non-crystalline S₃₂Se₂₆Sb₂₂As₂₀ by r2SCAN+rVV10 (remark: a learned potential made the glass) -> specific heat capacity in the harmonic approximation at 500 K 0.336 kJ/(kg K), specific heat capacity in the harmonic approximation at 600 K 0.338 kJ/(kg K)
non-crystalline Si₀.₀₅B₀.₂₈C₀.₆₇ (2.778 g/cm3) by r2SCAN+rVV10 (remark: a learned potential made the glass) -> specific heat capacity in the harmonic approximation at 100 K 0.118 kJ/(kg K), specific heat capacity in the harmonic approximation at 150 K 0.276 kJ/(kg K), specific heat capacity in the harmonic approximation at 200 K 0.459 kJ/(kg K), specific heat capacity in the harmonic approximation at 250 K 0.643 kJ/(kg K), specific heat capacity in the harmonic approximation at room temperature 0.817 kJ/(kg K), specific heat capacity in the harmonic approximation at 400 K 1.11 kJ/(kg K)
amorphous Hf79Al21 oxynitride with 7% N by r2SCAN+rVV10 (remark: a learned potential made the glass) -> specific heat capacity in the harmonic approximation at 100 K 0.120 kJ/(kg K), specific heat capacity in the harmonic approximation at 150 K 0.181 kJ/(kg K), specific heat capacity in the harmonic approximation at 200 K 0.230 kJ/(kg K), specific heat capacity in the harmonic approximation at 250 K 0.268 kJ/(kg K), specific heat capacity in the harmonic approximation at room temperature 0.296 kJ/(kg K), specific heat capacity in the harmonic approximation at 400 K 0.333 kJ/(kg K)
non-crystalline HfO₂-ZrO₂-Y₂O₃-TiO₂ (30.9 mol% ZrO₂, 8.5 mol% TiO₂ and 6.4 mol% Y₂O₃, balance HfO₂) by r2SCAN+rVV10 (remark: a learned potential made the glass) -> specific heat capacity in the harmonic approximation at 500 K 0.403 kJ/(kg K), specific heat capacity in the harmonic approximation at 600 K 0.416 kJ/(kg K)
a-Fe₇₁B₁₈Mo₁₁ by DFT (r2SCAN) (remark: a learned potential made the glass) -> specific heat capacity in the harmonic approximation at 500 K 0.452 kJ/(kg K), specific heat capacity in the harmonic approximation at 600 K 0.460 kJ/(kg K)
non-crystalline S₇₁Si₂₉ by r2SCAN+rVV10 (remark: a learned potential made the glass) -> specific heat capacity in the harmonic approximation at 100 K 0.336 kJ/(kg K), specific heat capacity in the harmonic approximation at 150 K 0.457 kJ/(kg K), specific heat capacity in the harmonic approximation at 200 K 0.549 kJ/(kg K), specific heat capacity in the harmonic approximation at 250 K 0.614 kJ/(kg K), specific heat capacity in the harmonic approximation at room temperature 0.660 kJ/(kg K), specific heat capacity in the harmonic approximation at 400 K 0.715 kJ/(kg K)
a-Fe₆₈Co₂₂B₁₀ by DFT (r2SCAN) (remark: a learned potential made the glass; some cells are partly ordered) -> specific heat capacity in the harmonic approximation at 100 K 0.238 kJ/(kg K), specific heat capacity in the harmonic approximation at 150 K 0.329 kJ/(kg K), specific heat capacity in the harmonic approximation at 200 K 0.380 kJ/(kg K), specific heat capacity in the harmonic approximation at 250 K 0.409 kJ/(kg K), specific heat capacity in the harmonic approximation at room temperature 0.428 kJ/(kg K), specific heat capacity in the harmonic approximation at 400 K 0.448 kJ/(kg K)
a-Fe₇₀B₂₅Ni₅ by DFT (r2SCAN) (remark: a learned potential made the glass) -> specific heat capacity in the harmonic approximation at 500 K 0.521 kJ/(kg K), specific heat capacity in the harmonic approximation at 600 K 0.531 kJ/(kg K)
amorphous Al62La31Sc7 oxide by r2SCAN+rVV10 (remark: a learned potential made the glass) -> specific heat capacity in the harmonic approximation at 100 K 0.195 kJ/(kg K), specific heat capacity in the harmonic approximation at 150 K 0.303 kJ/(kg K), specific heat capacity in the harmonic approximation at 200 K 0.391 kJ/(kg K), specific heat capacity in the harmonic approximation at 250 K 0.459 kJ/(kg K), specific heat capacity in the harmonic approximation at room temperature 0.512 kJ/(kg K), specific heat capacity in the harmonic approximation at 400 K 0.582 kJ/(kg K)
non-crystalline Te₆₄Si₂₁Sb₁₅ by r2SCAN+rVV10 (remark: a learned potential made the glass) -> specific heat capacity in the harmonic approximation at 100 K 0.171 kJ/(kg K), specific heat capacity in the harmonic approximation at 150 K 0.196 kJ/(kg K), specific heat capacity in the harmonic approximation at 200 K 0.210 kJ/(kg K), specific heat capacity in the harmonic approximation at 250 K 0.218 kJ/(kg K), specific heat capacity in the harmonic approximation at room temperature 0.223 kJ/(kg K), specific heat capacity in the harmonic approximation at 400 K 0.228 kJ/(kg K)
a-W₄₅B₃₂Ta₂₃ by DFT (r2SCAN) (remark: a learned potential made the glass) -> specific heat capacity in the harmonic approximation at 100 K 0.0980 kJ/(kg K), specific heat capacity in the harmonic approximation at 150 K 0.125 kJ/(kg K), specific heat capacity in the harmonic approximation at 200 K 0.142 kJ/(kg K), specific heat capacity in the harmonic approximation at 250 K 0.155 kJ/(kg K), specific heat capacity in the harmonic approximation at room temperature 0.164 kJ/(kg K), specific heat capacity in the harmonic approximation at 400 K 0.175 kJ/(kg K)
non-crystalline Ta₀.₂₈₅₇O₀.₇₁₄₃ by r2SCAN+rVV10 (remark: a learned potential made the glass) -> specific heat capacity in the harmonic approximation at 500 K 0.347 kJ/(kg K), specific heat capacity in the harmonic approximation at 600 K 0.360 kJ/(kg K)